Calculated properties

## cubic nickel monoaluminide in #221, Be diffusion by exchange with a vacancy, substitutional on the Al site, paired with V_Al
r2SCAN results
remark: not checked against measurements; an upper bound; activation energies built on it missed their lab check
barrier to long-range 3D migration: 2.12 eV
highest transition-state energy among the impurity hops, referenced to the ground-state impurity–vacancy complex: 1.84 eV

## diffusion of the pair of substitutional S and a vacancy on Ru sites in bulk CsCl-type RuAl
RPBE results
remark: not checked against measurements; the defect's lowest form includes an antisite, and might come apart; a path might leave an antisite behind
activation energy for migration: 1.96 eV

## trigonal Ni$_2$Al$_3$ in #164, Hf diffusion by exchange with a vacancy, substitutional on the Al site, paired with V_Al
PBEsol on r2SCAN geometries results
remark: not checked against measurements; an upper bound; activation energies built on it missed their lab check
activation energy for migration within the (001) plane: 1.28 eV
upper bound on the migration barrier for three-dimensional diffusion: 1.63 eV
highest transition-state energy among the impurity hops, referenced to the ground-state impurity–vacancy complex: 0.62 eV

## cubic hafnium monocarbide in #225, Pd diffusion by exchange with a vacancy, substitutional on the Hf site, paired with V_Hf
optB86b-vdW on r2SCAN geometries results
remark: not checked against measurements; a lower path may be missing; activation energies built on it missed their lab check
barrier to long-range 3D migration: 5.57 eV
highest transition-state energy among the impurity hops, referenced to the ground-state impurity–vacancy complex: 3.79 eV

## BN in F-43m, F migration by the vacancy mechanism, path: the lowest for long-range travel, on N's site, paired with a vacancy of N, charge +3
PBEsol results
remark: the pair may not be bound; not checked against measurements
migration energy barrier: 5.79 eV

## cubic zirconium monocarbide in #225, Li diffusion by exchange with a vacancy, substitutional on the Zr site, paired with V_Zr
optB86b-vdW on r2SCAN geometries results
remark: not checked against measurements; activation energies built on it missed their lab check
barrier to long-range 3D migration: 4.90 eV
highest transition-state energy among the impurity hops, referenced to the ground-state impurity–vacancy complex: 4.34 eV

## trigonal tungsten semicarbide in #162, Ir diffusion by exchange with a vacancy, substitutional on the W site, paired with V_W
r2SCAN results
remark: not checked against measurements; activation energies built on it missed their lab check
energy barrier for migration parallel to [001]: 2.98 eV
upper bound on the migration barrier for three-dimensional diffusion: 3.26 eV
highest transition-state energy among the impurity hops, referenced to the ground-state impurity–vacancy complex: 2.13 eV

## Ni2Si in Pnma, Pt migration by the vacancy mechanism, on Ni's site, paired with a vacancy of Ni, axes b < a < c
RPBE on r2SCAN geometries results
remark: not checked against measurements; activation energies built on it missed their lab check
energy barrier for migration parallel to [010]: 1.20 eV
in-plane (100) migration barrier, upper bound: 1.30 eV
upper bound on the migration barrier for three-dimensional diffusion: 1.47 eV
highest transition-state energy among the impurity hops, referenced to the ground-state impurity–vacancy complex: 0.92 eV

## cubic platinum dialuminide in #225, Si diffusion by exchange with a vacancy, substitutional on the Al site, paired with V_Al
r2SCAN results
remark: not checked against measurements; activation energies built on it missed their lab check
barrier to long-range 3D migration: 1.52 eV
highest transition-state energy among the impurity hops, referenced to the ground-state impurity–vacancy complex: 1.52 eV

## fluorite calcium fluoride, interstitial S (S$_{i}$) diffusion, path: the lowest for long-range travel, charge +2
HSE06 results
remark: not checked against measurements
migration energy barrier: 1.11 eV

## diffusion of the pair of substitutional Zr and a vacancy on Si sites in bulk C11b WSi2
RPBE results
remark: not checked against measurements
activation energy for migration: 1.65 eV

## tetragonal Ru$_2$Al$_3$ in #139, Cr diffusion by exchange with a vacancy, substitutional on the Al site, paired with V_Al
RPBE on r2SCAN geometries results
remark: not checked against measurements; an upper bound; activation energies built on it missed their lab check
activation energy for migration within the (001) plane: 0.77 eV
upper bound on the migration barrier for three-dimensional diffusion: 3.41 eV
highest transition-state energy among the impurity hops, referenced to the ground-state impurity–vacancy complex: 0.70 eV

## Ta2C in P-3m1, K migration by the vacancy mechanism, on Ta's site, paired with a vacancy of Ta
optB86b-vdW on r2SCAN geometries results
remark: not checked against measurements; activation energies built on it missed their lab check
activation energy for migration within the (001) plane: 4.79 eV
upper bound on the migration barrier for three-dimensional diffusion: 7.31 eV
highest transition-state energy among the impurity hops, referenced to the ground-state impurity–vacancy complex: 2.82 eV

## IrAl in Pm-3m, La migration by the vacancy mechanism, on Ir's site, paired with a vacancy of Ir
r2SCAN results
remark: not checked against measurements; the ideal crystal is unstable in this method; an upper bound; activation energies built on it missed their lab check
barrier to long-range 3D migration: 4.18 eV
highest transition-state energy among the impurity hops, referenced to the ground-state impurity–vacancy complex: 0.92 eV

## cubic trinickel silicide in #221, Ir diffusion by exchange with a vacancy, substitutional on the Ni site, paired with V_Ni
RPBE on r2SCAN geometries results
remark: not checked against measurements; activation energies built on it missed their lab check
barrier to long-range 3D migration: 1.23 eV
highest transition-state energy among the impurity hops, referenced to the ground-state impurity–vacancy complex: 1.23 eV

## hexagonal tantalum disilicide in #180, Sb diffusion by exchange with a vacancy, substitutional on the Si site, paired with V_Si
optB86b-vdW on r2SCAN geometries results
remark: not checked against measurements; activation energies built on it missed their lab check
energy barrier for migration parallel to [1$\bar{1}$0]: 1.16 eV
upper bound on the migration barrier for three-dimensional diffusion: 1.26 eV
highest transition-state energy among the impurity hops, referenced to the ground-state impurity–vacancy complex: 0.84 eV

## tetragonal Ti$_2$CN in #141, Zn diffusion by exchange with a vacancy, ordered alloy, substitutional on the Ti site, paired with a Ti vacancy
optB86b-vdW on r2SCAN geometries results
remark: not checked against measurements; activation energies built on it missed their lab check
barrier to long-range 3D migration: 3.87 eV
highest transition-state energy among the impurity hops, referenced to the ground-state impurity–vacancy complex: 1.03 eV

## hexagonal niobium disilicide in #180, Bi diffusion by exchange with a vacancy, substitutional on the Si site, paired with V_Si
optB86b-vdW on r2SCAN geometries results
remark: not checked against measurements; activation energies built on it missed their lab check
energy barrier for migration parallel to [001]: 1.27 eV
upper bound on the migration barrier for three-dimensional diffusion: 1.36 eV
highest transition-state energy among the impurity hops, referenced to the ground-state impurity–vacancy complex: 0.50 eV

## NbAl3 in I4/mmm, Cu migration by the vacancy mechanism, on Al's site, paired with a vacancy of Al
r2SCAN results
remark: not checked against measurements; activation energies built on it missed their lab check
activation energy for migration within the (001) plane: 1.56 eV
upper bound on the migration barrier for three-dimensional diffusion: 1.59 eV
highest transition-state energy among the impurity hops, referenced to the ground-state impurity–vacancy complex: 1.56 eV

## trigonal divanadium nitride in #162, Y diffusion by exchange with a vacancy, on the V sublattice, in a pair with one V vacancy
r2SCAN results
remark: not checked against measurements; activation energies built on it missed their lab check
energy barrier for migration parallel to [001]: 3.26 eV
upper bound on the migration barrier for three-dimensional diffusion: 3.38 eV
highest transition-state energy among the impurity hops, referenced to the ground-state impurity–vacancy complex: 1.70 eV

## diffusion of the interstitial N along the coincidence interface of tetragonal MoSi2(110) with two sheets of graphene, surface cell ratio 4:13, relative rotation 13.9°, residual graphene strain 2.1% / 1.8%
r2SCAN+rVV10 results
remark: the same calculation in r2SCAN missed its lab check; an idealized interface
migration activation energy E$_a$,m parallel to [$\bar{1}$11]: 1.58 eV
migration barrier in the plane, perpendicular to [$\bar{1}$11]: 1.58 eV
excess migration barrier over bulk for the easiest direction: 0.55 eV
migration barrier in the easiest direction minus the bulk's, plus the segregation energy: -3.92 eV

## cubic ScAl in #221, Ga diffusion by exchange with a vacancy, substitutional on the Al site, paired with V_Al
PBEsol on r2SCAN geometries results
remark: not checked against measurements; the whole cell distorts, so it may depend on the cell's size; an upper bound; activation energies built on it missed their lab check
barrier to long-range 3D migration: 2.61 eV
highest transition-state energy among the impurity hops, referenced to the ground-state impurity–vacancy complex: 2.32 eV

## hexagonal niobium diboride in #191, Bi diffusion by exchange with a vacancy, substitutional on the Nb site, paired with V_Nb
PBEsol on r2SCAN geometries results
remark: not checked against measurements; activation energies built on it missed their lab check
activation energy for migration within the (001) plane: 6.05 eV
upper bound on the migration barrier for three-dimensional diffusion: 8.03 eV
highest transition-state energy among the impurity hops, referenced to the ground-state impurity–vacancy complex: 2.15 eV

## diffusion of the interstitial B along the (101)[010] symmetric tilt grain boundary in θ-CuAl2
r2SCAN results
remark: not checked against measurements; a lower structure of the clean boundary exists
migration activation energy E$_a$,m parallel to [010]: 1.20 eV
migration activation energy E$_a$,m parallel to [$\bar{1}$01]: 1.20 eV
excess migration barrier over bulk for the easiest direction: 0.92 eV
migration barrier in the easiest direction minus the bulk's, plus the segregation energy: 0.53 eV